Simulation summary

Compound, Symmetry, System, Method, Remark, Result
ilmenite NaBiO3, R-3, "(11-20) surface, 11.2 Å film", HSE06, -, electron affinity χ 5.78 eV
diamond-cubic germanium(110) surface, -, H-terminated 10.0 Å slab, PBEsol, -, ionization potential (IP) 4.34 eV
SnGeSSe3, Pm, "2D sheet, layer number N = 1", SCAN, doubtful: it includes the strain energy of another functional's geometry, E_f -0.21 eV/atom
VTaO4(100) surface, Cmmm, slab thickness = 13.1 Å, PBE, -, D(E) averaged from about 0.2 eV below to about 0.2 eV above E_F 0.406 states/eV per atom; spin polarisation near the Fermi level 70.60 %; largest single-site spin moment (m_max) 1.861 μ_B
O3-NaScO2(11-20) surface, -, slab thickness = 4.7 Å, RPBE, -, calculated bandgap energy 2.71 eV
FeB-type lanthanum monosilicide(010) surface, -, slab thickness = 4.0 Å, PBEsol, -, electron affinity χ 2.42 eV
zirconium oxide(100) surface, C2/m, slab thickness = 19.0 Å, r2SCAN, -, mean distance to the closest neighbouring atom 2.005 Å; z_max − z_min of the slab's atomic positions 17.26 Å; separation of the closest pair of atoms 1.908 Å
MoTi(110) surface, Pm-3m, slab thickness = 4.4 Å, WC, doubtful: it includes the strain energy of another functional's geometry, specific surface energy 2.53 J m-2
SiGe11, P3m1, "Tl_Si, on 1 of 4 sublattice sites", PBE, "doubtful: the moment doesn't fit the electron count, so bands are partly filled on this k-mesh", calculated occupied-unoccupied gap 0.000 eV
Li2AuP, P6_3/mmc, -, PBE, -, E_f -0.61 eV/atom
Nb2TaCN2, I4mm, "S_N (next to 2 Nb and 4 Ta), on 1 of 10 sublattice sites", PBEsol, -, substitutional energy 1.92 eV
LaFePtSi2, I-4m2, -, PBE, -, D(E) averaged from about 0.2 eV below to about 0.2 eV above E_F 0.558 states/eV per atom
zinc-blende gallium mononitride(110) surface, -, slab thickness = 8.0 Å, PBE, -, mean distance to the closest neighbouring atom 1.922 Å; z_max − z_min of the slab's atomic positions 6.503 Å; separation of the closest pair of atoms 1.861 Å
Sc3InN4, C2/m, "V_Sc (q = 0) (site 1 of 4), 32 atoms per supercell, pure elements as reference", PBE, -, E_form 8.74 eV
TiSnSe4, P2/m, -, PET-MAD-S 1.6 (machine-learned potential), doubtful: it includes the strain energy of another functional's geometry, E_f -0.81 eV/atom
Li2Sr2CTe, Pmn21, "(100) surface, 4.1 Å film", PBE+D3(BJ), doubtful: it includes the strain energy of another functional's geometry, specific surface energy 0.71 J m-2